{"formula": "Pt₃Se₂", "sg": "R32", "xc": "r2SCAN meta-GGA", "width of the hyperbolic frequency range [eV]": 0.00, "average imaginary part of the interband relative permittivity (800–2500 nm)": 41}
{"formula": "MgZn₆Al₂", "sg": "Immm", "xc": "r2SCAN meta-GGA", "width of the hyperbolic frequency range [eV]": 0.00, "average imaginary part of the interband relative permittivity (800–2500 nm)": 76}
{"formula": "Zr₄AlC₂Bi", "sg": "P6̄m2", "xc": "r2SCAN meta-GGA", "width of the hyperbolic frequency range [eV]": 0.00, "average imaginary part of the interband relative permittivity (800–2500 nm)": 34}
{"formula": "AuSn₂", "sg": "Pnnm", "xc": "r2SCAN meta-GGA", "width of the hyperbolic frequency range [eV]": 0.00, "average imaginary part of the interband relative permittivity (800–2500 nm)": 31}
{"formula": "LaAl11", "sg": "I41/amd", "xc": "r2SCAN meta-GGA", "width of the hyperbolic frequency range [eV]": 0.00, "average imaginary part of the interband relative permittivity (800–2500 nm)": 115}
{"formula": "YScRuPt", "sg": "P4mm", "xc": "r2SCAN meta-GGA", "width of the hyperbolic frequency range [eV]": 0.00, "average imaginary part of the interband relative permittivity (800–2500 nm)": 54}
{"formula": "La₃Fe", "sg": "P1̄", "xc": "r2SCAN meta-GGA", "width of the hyperbolic frequency range [eV]": 0.00, "average imaginary part of the interband relative permittivity (800–2500 nm)": 39}
{"formula": "CuMnSe₂", "sg": "P4̄m2", "xc": "r2SCAN meta-GGA", "width of the hyperbolic frequency range [eV]": 0.00, "average imaginary part of the interband relative permittivity (800–2500 nm)": 5.6}
{"formula": "ordered VW₀.₅Mo₁.₅", "sg": "Cmmm", "xc": "r2SCAN meta-GGA", "width of the hyperbolic frequency range [eV]": 0.00, "average imaginary part of the interband relative permittivity (800–2500 nm)": 43}
{"formula": "ordered Hf₀.₇₅Ti₀.₂₅Rh", "sg": "P4/mmm", "xc": "r2SCAN meta-GGA", "width of the hyperbolic frequency range [eV]": 0.00, "average imaginary part of the interband relative permittivity (800–2500 nm)": 31}
{"formula": "Sc₅ZrIr₄", "sg": "P4/mmm", "xc": "r2SCAN meta-GGA", "width of the hyperbolic frequency range [eV]": 0.00, "average imaginary part of the interband relative permittivity (800–2500 nm)": 57}
{"formula": "ordered ZnIn₁.₅Ga₃.₅", "sg": "P2/m", "xc": "r2SCAN meta-GGA", "width of the hyperbolic frequency range [eV]": 0.00, "average imaginary part of the interband relative permittivity (800–2500 nm)": 90}